When La₈CO₄N₃ (R-3m, No. 166) is calculated with r²SCAN, the D(E_F) is 0.28 per eV per atom.
We ran r2SCAN+rVV10 on CsPu2Cl7 (Cmmm) and found that its conduction-band effective mass is 7.30 m_0.
We ran r²SCAN on RhCo₂ScC (P4/mmm, No. 123) (remark: With all its spins parallel, the crystal lies 39 meV per spin above this order in r2SCAN, which is far more than in the model. So its spins don't follow the model, and none of these values can be relied on) and found that its mean local plus induced spin moment per Co atom is 1.08 Bohr magnetons.
We ran HSE on Cu₂Ca₃Br₈ (C2/m, No. 12) and found that its calculated E_g is 4.1 eV.
We ran r2SCAN+rVV10 shifted to the HSE06 gap on HfTlLiCl₆ (P-31c, No. 163) and found that its refractive index at 589 nm (E ⊥ c) is 1.88 and its refractive index n_c at 589 nm is 1.91.
We ran r²SCAN on Co₂EuAs₂ (I4/mmm, No. 139) and found that its imaginary part of the dielectric constant due to interband transitions at 3 eV is 7.6 and its imaginary part of the dielectric constant due to interband transitions at 5 eV is 9.2.
We ran r²SCAN on CuNiSi (P6₃/mmc, No. 194) and found that its real dielectric function ε_1(633 nm) is 0.41 and its imaginary relative permittivity (2nk) at 633 nm is 15.
We ran r²SCAN on SnIr₅Sc₆ (Immm, No. 71) and found that its unscreened Drude plasma frequency ħω_p is 3.56 eV, its smallest eigenvalue of the unscreened plasma frequency tensor is 3.21 eV, its lowest bulk plasmon energy is 13.43 eV, its Q_LSP (−ε′/ε″) at 633 nm is 0.57, its fraction of incident sunlight absorbed by an opaque specimen is 40 % and its daylight transmittance of a 10 nm film is 46 %.
We ran r²SCAN on Ni₉ZrLa₂ (R-3m, No. 166) and found that its calculated E_g is 0.0 eV.
We ran r²SCAN on Cr₂Sc₂Ba₃As₂O₅ (I4/mmm, No. 139) and found that its shear modulus is 46.2 GPa, its elastic modulus is 117 GPa, its Poisson's coefficient ν is 0.27, its density is 5.52 g/cm^3, its incompressibility K is 83.0 GPa and its A_U is 0.79.
We ran r²SCAN on Zn₄AgCu (P4/mmm, No. 123) (remark: metallic, and in good metals electrons carry most of the heat) and found that its K/G is 3.98, its speed of longitudinal sound waves is 4.15 km s⁻¹, its S-wave velocity V_S is 1.80 km s⁻¹, its average sound velocity is 2.04 km s⁻¹, its θ_Debye is 252 K and its κ_ph,min is 0.74 W/mK.
When SnRu₂La₄ (Cc, No. 9) is calculated with r²SCAN, the Sn 5s orbital occupancy per atom is 1.3, the E_F-referenced center of mass of the occupied Sn 5s partial DOS is -7.20 eV, the Sn 5p orbital occupancy per atom is 2.9 and the E_F-referenced center of mass of the occupied Sn 5p partial DOS is -1.89 eV.
We ran r²SCAN on SrRu2O6 (P-31m) and found that its zz component of the Sr electric-field-gradient tensor in its principal axis system is -2.58 ×10²¹ V/m², its quadrupole asymmetry parameter for strontium is 0.00, its magnitude of the Sr quadrupole coupling constant is 19.0 MHz, its highest nuclear quadrupole resonance frequency of strontium is 3.17 MHz, its zz component of the Ru electric-field-gradient tensor in its principal axis system is 4.98 ×10²¹ V/m² and its quadrupole asymmetry parameter for ruthenium is 0.00.
When Al₃Rh₂Mn (P4/mmm, No. 123) is calculated with r²SCAN, the resistivity–mean free path product along the worst axis is 18.4 ×10⁻¹⁶ Ω m² and the transport spin polarisation is 37 %.
We ran r²SCAN on Li2BrCl (P3m1) and found that its energy above the ground-state hull is 8 meV per atom, its cohesive energy per atom is 3.34 eV atom⁻¹ and its density is 2.36 g/cm^3.
We ran r²SCAN on HfCrGa5 (P4/mmm) and found that its plasma frequency ω_p is 4.46 eV, its root-mean-square Fermi velocity is 6.20 ×10⁵ m/s, its product of resistivity and mean free path is 17.5 ×10⁻¹⁶ Ω m², its minimum plasma frequency is 3.05 eV, its maximum Drude plasma frequency is 5.02 eV and its ρλ product along the best axis is 14.7 ×10⁻¹⁶ Ω m².
When B2 thorium monoantimonide is calculated with r2SCAN+rVV10, the E_F-referenced center of mass of the occupied Sb 5p partial DOS is -2.54 eV.
We ran r2SCAN+rVV10 on UHgSrBr₆ (P-31c, No. 163) and found that its μ_0M is 0.065 T.
We ran HSE on K3Pd2H4 (Cmcm) and found that its calculated E_g is 0.0 eV.
When the 193Ir Mössbauer spectrum of GaIr₄Y₂Si₃ (P-4m2, No. 115) is calculated with r²SCAN, the mean isomer shift δ with respect to metallic iridium is 0.68 mm/s.
When CsPCl₄ (C2/m, No. 12) is calculated with r2SCAN+rVV10, the calculated E_g is 3.7 eV.
We ran r2SCAN shifted to the HSE06 gap on BiYO₄ (I4₁/a, No. 88) and found that its refractive index at 589 nm (E ⊥ c) is 2.44 and its refractive index n_c at 589 nm is 2.33.
When Bi₂AgBa (P4/nmm, No. 129) is calculated with r2SCAN+rVV10, the ΔE_f is -0.5 eV atom⁻¹.
When ZnNiNb (P-62m, No. 189) is calculated with r²SCAN, the mean atoms-in-molecules (AIM) charge on Nb is 0.93 e, the mean atoms-in-molecules (AIM) charge on Ni is -0.72 e and the mean atoms-in-molecules (AIM) charge on Zn is -0.20 e.
We ran r²SCAN on BaMgAu2Sn (I-4m2) and found that its D(E_F) is 0.43 per eV per atom.
We ran r2SCAN shifted to the HSE06 gap on HfHgLi₂F₈ (I-4, No. 82) and found that its photon energy hν at the 1 per micron onset of direct absorption is 6.38 eV, its calculated absorption edge offset above E_g is 0.31 eV, its photon energy hν at the 10 per micron onset of direct absorption is 6.98 eV, its direct absorption coefficient at 589 nm is 0.00 per μm and its ideal PCE at 0.5 μm absorber thickness (direct transitions only) is 0.0 %.
When AgHfO₅P (C2/c, No. 15) is calculated with r²SCAN, the energy separation ΔE to the next valence band is 0.00 eV.
We ran r²SCAN on AlFe₅Mn₂B₂ (P4/mbm, No. 127) and found that its Mn 3d partial density of states at the Fermi level per eV per Mn atom is 0.031, its Fe 3d partial density of states at the Fermi level per eV per Fe atom is 0.32, its Al 3p partial density of states at the Fermi level per eV per Al atom is 0.005 and its B 2p partial density of states at the Fermi level per eV per B atom is 0.011.
When ordered Rb₀.₅K₀.₅F (R-3m, No. 166) is calculated with r²SCAN, the mean atoms-in-molecules (AIM) basin volume for Rb is 25.8 Å^3, the mean atoms-in-molecules (AIM) basin volume for K is 19.9 Å^3 and the mean atoms-in-molecules (AIM) basin volume for F is 18.2 Å^3.
When MgY₅ (C2/m, No. 12) is calculated with r²SCAN, the magnetic moment is 0.0 μB per atom.
We ran r2SCAN+rVV10 shifted to the HSE06 gap on Fr2LiPS4 (Fddd) and found that its refractive index along the a axis at 589 nm is 2.01, its b-axis refractive index at 589 nm is 1.98 and its refractive index n_c at 589 nm is 1.98.
When the 119Sn Mössbauer spectrum of In5Sn (R32) is calculated with r²SCAN, the δ(Sn) relative to CaSnO₃ or SnO₂ is 2.84 mm/s and the quadrupole splitting ΔE_Q of Sn is 0.04 mm/s.